DFT results

According to DFT (r2SCAN), CuSe2 (#205) has a net magnetic moment of 0.00 μB/atom.
At the VASP (PBEsol with hybrid band edges) level, CuScO2 doped to 10^19.6 cm⁻³ with magnesium, grown at 1100 °C in 10^−0.5 bar of hydrogen with anion and copper shares of 1 and 1 respectively, and subsequently annealed at 550 °C (remark: hydrogen from H2 or its compound with the anion, whichever gives it the lower chemical potential) shows an acceptor level of 0.256 eV.
At the DFT code (PBE) level, Zr3Si5-contacted silicon with 1/3 Zn occupancy of plane 1 at a doping level of 3×10²⁰/cm³ shows a work of separation of 2.60 J/m², a Fermi level's depth in the slab's own bands of 0.00 eV, a log10 of the n-type contact resistivity of -9.25 Ω cm² and a log10 of the p-type contact resistivity of -8.71 Ω cm².
According to DFT (r2SCAN), TbRu2Al2B (#123) has a volume of 15.8 Å³/atom.
According to counterpoise-corrected MP2/CBS with CCSD(T) correction for pairs and strains, (HF)2(NH2F) has a binding per molecule of 24.2 kJ/mol.
At the r2SCAN+rVV10 level, the (10-11) surface of ThPt3B2 (P6/mmm) shows a surface energy of 0.75 J/m2.
According to DFT (r2SCAN), the (0001) surface of AcPdGe (P63/mmc) has a work function of 1.89 eV.
According to r2SCAN+rVV10, La2GeCl2 (P-3m1) has a formation energy of -2.02 eV/atom.
According to two-component LDA, cubic ZrAl3 has a positron lifetime in the perfect crystal of 151 ps.
At the VASP (PBEsol) level, 3C-SiC grown at T = 1600 °C with anion share 1 and doped with Al to a concentration of 10^20.15 cm^-3 shows a log10 of the holes per cm³ of 20.15, a log10 of the solubility per cm³ of 20.08 and a supersaturation of 0.0426 eV.
At the hybrid DFT (HSE06) level, TlOCl (#166) shows a theoretical least direct gap of 2.00 eV.
According to r2SCAN+rVV10, Pt3ThS4 (#223) has a density of 10.57 g/cm³, an energy above competing phases of 99 meV/atom, a cohesive energy of 5.66 eV/atom and a states at Fermi level of 0.34 per eV per atom.